Simulation summary

Compound & Symmetry & Functional & Theoretical band gap [eV] \\
\hline
triclinic Fe2NaI2Br6 & P-1 & HSE & 1.16 \\
monoclinic NiV3P4O16 & Pm & HSE & 1.41 \\
monoclinic AgTeBr & P2_1/m & HSE & 0.72 \\
Sr4Ca3MnO8 & R-3m & HSE & 4.06 \\
triclinic C7H7NO5S & P-1 & HSE & 3.76 \\
triclinic C14H15O22S4Sc3 & P-1 & r2SCAN+rVV10 & 3.75 \\
orthorhombic Fe4Ce2Rb2O9 & Cmmm & HSE & 1.32 \\
rhombohedral PuLaBr6 & R-3 & HSE & 3.31 \\
TlCdCoCl5 & C2/c & HSE & 4.05 \\
monoclinic CeCs2Cl4F2 & C2/m & r2SCAN+rVV10 & 2.01 \\
triclinic C9H14CdN3NaO10 & P-1 & HSE & 6.28 \\
ZnC2O4N4H6 & Pc & HSE & 6.91 \\